| formula | space group | system | functional | remark | result |
|---|---|---|---|---|---|
| Ca2Ti7O16 (0001) | R-3, No. 148 | top layer 3 O, then 3 Ti, from the bulk band edges | r²SCAN | - | ionization energy 7.53 eV |
| EuUI6 (001) | C2/c, No. 15 | top layer 3 I, then EuU | r2SCAN+rVV10 | - | surface energy 0.09 J/m² |
| Al2BiSb | I-42d, No. 122 | native bismuth interstitial (Bi_i) | r2SCAN+rVV10 with HSE06 band edges | further charges may be stable | transition level above valence band (+3/+2) 0.22 eV; transition level below conduction band (+3/+2) 1.04 eV; transition level above valence band (+2/+1) 0.24 eV; transition level below conduction band (+2/+1) 1.02 eV; transition level above valence band (+1/0) 0.50 eV; transition level below conduction band (+1/0) 0.77 eV |
| Na2CaP2O7 (011) | P-1, No. 2 | top layer Ca, then 2 O, from the bulk band edges | r²SCAN | - | ionization energy 5.72 eV |
| laurionite-type Pb(OH)I | - | carbon at the oxygen position (C_O), in equilibrium with the phases into which the crystal would decompose | r2SCAN with HSE06 band edges | further charges may be stable | formation energy with Fermi level in mid gap 5.21 eV |
| Mg3Se2S | Cc | S vacancy | HSE06 | further charges may be stable | transition level above valence band (+2/0) 1.98 eV; transition level below conduction band (+2/0) 1.87 eV |
| Na3InCl6 | P-31c | (10-10) surface, ending in half a plane of Na over 2 Cl | r2SCAN+rVV10 | - | filled surface states above valence top 0.10 eV; tensile surface stress averaged over directions -0.1 N/m |
| Ag2MgSiTe4 | I-42m | - | r2SCAN+rVV10 with HSE06 band edges | - | p type limit above valence band 0.10 eV; n type limit below conduction band 0.85 eV |
| beta-Si3N4 | P6_3/m, No. 176 | carbon at the silicon position adjacent to oxygen at the nitrogen position (C_Si–O_N) | PBE0 | some electrons of C_Si–O_N(-3) may be the host's own; the host may rearrange around O_N(-1) | binding energy (positive if they attract) (C_Si(-2) + O_N(-1) → C_Si–O_N(-3)) 1.43 eV |
| LaNiGa2 | Cmmm, No. 65 | single Ga ↔ Ni site swap, charge: 0 | r²SCAN | - | energy to exchange two nearby atoms 0.92 eV |
| K2LiInAs2 | Cmce, No. 64 | promethium at the indium position (Pm_In), in the growth that favours it most | r2SCAN+rVV10 with HSE06 band edges | - | formation energy with Fermi level at valence band top (charge 0) 0.40 eV; formation energy with Fermi level at valence band top (charge -1) 2.55 eV |
| Cu2ZnGeTe4 | I-4, No. 82 | lithium at the zinc position (Li_Zn) | r2SCAN+rVV10 with HSE06 band edges | - | transition level above valence band (0/-1) 0.02 eV; transition level below conduction band (0/-1) 0.53 eV |
| W0.95Zr0.05S2 | R3m, No. 160 | randomly substituted solid solution | r2SCAN+rVV10 | - | formation energy -0.93 eV per atom |
| ZnMo2O7 | P2_1, No. 4 | molybdenum on the zinc site (Mo_Zn) | r2SCAN with HSE06 band edges | - | transition level above valence band (+1/0) 3.80 eV; transition level below conduction band (+1/0) 1.06 eV; transition level above valence band (0/-1) 4.25 eV; transition level below conduction band (0/-1) 0.61 eV |
| W(PO4)F (110) | C2/c, No. 15 | top layer half a layer of W, then F, from the bulk band edges | HSE06 | - | electron affinity 4.56 eV |
| LiBa2N (110) | P4_2/nmc, No. 137 | top layer Ba, then N | r2SCAN+rVV10 | - | surface energy 0.30 J/m² |
| tetragonal SiS2 (110) | - | top layer S, then Si | r²SCAN | - | outer atoms move out from slab middle (S) 0.69 Å |
| LiYSiO4 | P21/c | (001) surface, ending in half a plane of O over O, from the bulk band edges | HSE06 | - | electron affinity 1.66 eV |
| LiBH4·H2O | P2_1/c, No. 14 | - | r2SCAN+rVV10 | - | energy above hull 86 meV/atom; cohesive energy 3.37 eV/atom; density 0.83 g/cm³ |
| Mg4TeSe3 | R3m | N on Te's site | r2SCAN+rVV10 with HSE06 band edges | further charges may be stable | unpaired electrons (charge 0) 1; unpaired electrons (charge -1) 0.00 |
| Ag6SbF12 (11-20) | R-3, No. 148 | top layer AgF, then AgF and 2 F | r²SCAN | - | surface energy 0.28 J/m² |
| Ba2In (100) | Pnma, No. 62 | top layer Ba, then Ba and In | r²SCAN | - | outer atoms move out from slab middle (Ba) -0.13 Å |
| GdFeO3-type SmTiO3 (001) | - | top layer 2 O, then O, from the bulk band edges | HSE06 | 4f levels left out | electron affinity 1.60 eV |
| BaAg2Te2 | Pnma | (210) surface, ending in 2 Ag over Ba, from the bulk band edges | r2SCAN+rVV10 | - | electron affinity 3.10 eV |